Compound  Symmetry  Case  Functional  Result
Ni3Au2Ga2  R-3m  -  PBEsol+DMFT  largest persistent d-electron local moment in the paramagnet 0.087 μB; largest instantaneous d-shell magnetic moment 0.990 μB; quasiparticle mass renormalization 1.289
trigonal Co₆PtGe₄  #156  -3% biaxial strain in the (0001) plane  PBEsol+DMFT  largest persistent d-electron local moment in the paramagnet 0.729 μB; largest instantaneous d-shell magnetic moment 1.577 μB; quasiparticle mass renormalization 1.682
CoNiMn2  P-6m2  on the lattice of CoNiPt2  PBEsol+DMFT  largest persistent d-electron local moment in the paramagnet 3.606 μB; largest instantaneous d-shell magnetic moment 3.749 μB
orthorhombic TaMoIr₂Co₄  #38  -  PBEsol+DMFT  largest persistent d-electron local moment in the paramagnet 0.329 μB; largest instantaneous d-shell magnetic moment 1.772 μB; quasiparticle mass renormalization 1.517